Calculations on trigonal Cd4SSe2Te (space group P3m1) (ε_biax = +1.5% in the (0001) plane) with DFT-LDA yield a calculated electronic band gap of 0.0 eV.

Calculations on trigonal SiGe5 (space group P3m1) with DFT (PBE) yield a D_calc of 4.672 g cm⁻³, an average nearest-neighbour interatomic distance of 2.455 angstrom, a lattice parameter a of 4.032 angstrom, a cell parameter along the c axis of 9.876 angstrom and a mean Si-site bond distance (CN = 4) of 2.447 angstrom.

Calculations on tetragonal Mn9Co3O16 (space group P-4m2) with PBE+U yield a lattice parameter a of 6.244 angstrom and a cell parameter along the c axis of 8.087 angstrom.

With MACE-MPA-0 (machine-learned potential), we obtain for Sn2Ge3Te5 (space group C2/m) (+1.2% shear strain between [100] and [010]) an energy relative to the unstrained structure of 0.668 meV/atom and a shear stress of 0.611 GPa.

Calculations on orthorhombic Ru7Ni3 (space group Amm2) (ε_biax = -1.6% in the (100) plane) with DFT (PBEsol) yield a density of states within about 0.2 eV of the Fermi energy of 1.107 states/eV per atom.

With DFT (PBEsol), we obtain for alpha-rhombohedral elemental boron (biaxially strained by -2.4% in the (10-10) plane, cell otherwise fixed) (remark: without LO-TO splitting) a highest-frequency Γ mode without LO–TO splitting of 1261 cm-1.

Calculations on trigonal Al3P2As (space group P3m1) (ε_biax = -1.6% in the (0001) plane) with DFT (PBEsol) yield a cell volume per atom of 21 Å3/atom.

Calculations on tetragonal dihydrogen monoxide (space group P42nm) with HSE06@PBE yield a calculated electronic band gap of 7.7 eV. When H2O (ice, P63/mmc) is measured, the optical gap is 7.4 eV (ultraviolet absorption edge).